Computed values

Ga₄N₃Sb (P3m1, trigonal) by PBEsol -> density of states within about 0.2 eV of the Fermi level 0.148 states/eV per atom
AuAgIn3 (C2) by PBEsol (remark: doubtful) -> density of states within about 0.2 eV of the Fermi level 0.368 states/eV per atom
VSnS3Se (P3m1) by PBE+D3(BJ) -> density of states within about 0.2 eV of the Fermi level 0.261 states/eV per atom, spin polarisation near the Fermi level 87.79 %, largest spin moment on one atom 1.118 μB
Zr₂Nb₃C₂N₃ (R3m, rhombohedral), +2% biaxial strain parallel to (11-20) by PBEsol -> density of states within about 0.2 eV of the Fermi level 0.353 states/eV per atom, energy relative to the unstrained cell 15.53 meV/atom, mean in-plane stress, positive in tension 10.98 GPa
ordered Zr₀.₅Ti₀.₅Si₀.₅Ge₀.₅ (Pm, monoclinic) by PBE -> density of states within about 0.2 eV of the Fermi level 0.282 states/eV per atom
B1 HfN, under 8 GPa by PBE -> density of states within about 0.2 eV of the Fermi level 0.303 states/eV per atom, mean Fermi velocity 10.91 10⁵ m/s
TaCuS₂ (P6₃mc, hexagonal), -3% biaxial strain parallel to (0001) by LDA -> density of states within about 0.2 eV of the Fermi level 0.037 states/eV per atom
L12 PtNi₃ (Pm-3m, cubic), under 6 GPa by TPSS -> density of states within about 0.2 eV of the Fermi level 1.463 states/eV per atom, mean Fermi velocity 2.691 10⁵ m/s, spin polarisation near the Fermi level -63.91 %, largest spin moment on one atom 0.712 μB
Mn₆IrPd (P-6m2, hexagonal), +1.6% uniaxial deformation along [0001] by r2SCAN -> density of states within about 0.2 eV of the Fermi level 0.785 states/eV per atom
rock-salt ZrN (Fm-3m), at 10 GPa by LDA -> density of states within about 0.2 eV of the Fermi level 0.311 states/eV per atom, mean Fermi velocity 10.70 10⁵ m/s
NiAgIn₄ (I422, tetragonal), +0.5% biaxial strain parallel to (001) by PBE -> density of states within about 0.2 eV of the Fermi level 0.499 states/eV per atom, energy relative to the unstrained cell 0.312 meV/atom, mean in-plane stress, positive in tension 0.510 GPa
BiRuAl₂S₆ (R3, rhombohedral), under 5 GPa by vdW-DF-cx -> density of states within about 0.2 eV of the Fermi level 0.477 states/eV per atom
PtLiSb₃ (I4mm, tetragonal), at the lattice parameters of PtZnSb₃ by LDA -> density of states within about 0.2 eV of the Fermi level 0.528 states/eV per atom
MnFeNi (P3m1, trigonal) by r2SCAN -> density of states within about 0.2 eV of the Fermi level 1.212 states/eV per atom, mean Fermi velocity 2.898 10⁵ m/s
L11 NiCu by PBE (remark: doubtful) -> density of states within about 0.2 eV of the Fermi level 0.880 states/eV per atom, spin polarisation near the Fermi level -22.96 %
Ru3CN2 (Amm2), on the lattice of Ta3CN2 by PBEsol -> density of states within about 0.2 eV of the Fermi level 0.735 states/eV per atom
Ti₂AlC MAX phase (P6₃/mmc, hexagonal), under 3 GPa by LDA -> density of states within about 0.2 eV of the Fermi level 0.334 states/eV per atom
TaW₂N₃ (I4/mmm, tetragonal) by PBEsol -> density of states within about 0.2 eV of the Fermi level 0.557 states/eV per atom
CuVSSe (Pmm2, orthorhombic), +1% biaxial strain parallel to (001) by LAK -> density of states within about 0.2 eV of the Fermi level 0.172 states/eV per atom, mean Fermi velocity 2.972 10⁵ m/s, spin polarisation near the Fermi level 100 %, largest spin moment on one atom 2.001 μB
MnCoS (F-43m, cubic), under 1.5 GPa by PBEsol -> density of states within about 0.2 eV of the Fermi level 0.608 states/eV per atom, mean Fermi velocity 2.523 10⁵ m/s, spin polarisation near the Fermi level 99.71 %, largest spin moment on one atom 3.111 μB
CoSb₂Te₄, two-dimensional (2D) nanosheet by PBE -> density of states within about 0.2 eV of the Fermi level 0.433 states/eV per atom, largest spin moment on one atom 0.880 μB
ordered HfSi₀.₅Ge₀.₅ (C2/m, monoclinic) by optB88-vdW -> density of states within about 0.2 eV of the Fermi level 0.406 states/eV per atom, mean Fermi velocity 5.065 10⁵ m/s
TaSiC₂ (P3m1, trigonal) by r2SCAN -> density of states within about 0.2 eV of the Fermi level 0.183 states/eV per atom
AgLiMnS₂ (I-4m2, tetragonal) by r2SCAN (remark: not the ground state) -> density of states within about 0.2 eV of the Fermi level 0.087 states/eV per atom, spin polarisation near the Fermi level 10.35 %, largest spin moment on one atom 4.207 μB
TiTaSiGe (Pmm2, orthorhombic) by PBEsol -> density of states within about 0.2 eV of the Fermi level 0.494 states/eV per atom
WPb₂ (P6₂22, hexagonal), +1% biaxial strain parallel to (0001) by PBEsol -> density of states within about 0.2 eV of the Fermi level 0.655 states/eV per atom, energy relative to the unstrained cell 2.134 meV/atom, mean in-plane stress, positive in tension 1.335 GPa
Rh₂Au₂CSe (P4mm, tetragonal) by vdW-DF-cx (remark: doubtful) -> density of states within about 0.2 eV of the Fermi level 0.367 states/eV per atom
Ru₃HgC (Pm-3m, cubic), -1% uniaxial deformation along [110] by r2SCAN -> density of states within about 0.2 eV of the Fermi level 0.611 states/eV per atom
LiRhSc₂ (Fm-3m, cubic) by PBEsol -> density of states within about 0.2 eV of the Fermi level 0.622 states/eV per atom, mean Fermi velocity 4.042 10⁵ m/s, shear modulus (Hill average) 33.22 GPa, Young's modulus (Hill average) 89.03 GPa, elastic constant C11 148.1 GPa, elastic constant C12 65.15 GPa
Au₂Ni₃Sb₂ (Cm, monoclinic) by LDA -> density of states within about 0.2 eV of the Fermi level 0.550 states/eV per atom
WVSSe₃ (P3m1, trigonal), at the lattice parameters of WMoSSe₃ by r2SCAN -> density of states within about 0.2 eV of the Fermi level 0.071 states/eV per atom, spin polarisation near the Fermi level -45.78 %, largest spin moment on one atom 1.076 μB
NiSi₂ (Fm-3m, cubic), -2.4% uniaxial deformation along [001] by PBEsol -> density of states within about 0.2 eV of the Fermi level 0.295 states/eV per atom, mean Fermi velocity 6.547 10⁵ m/s, energy relative to the unstrained cell 2.003 meV/atom, uniaxial stress, positive in tension -2.037 GPa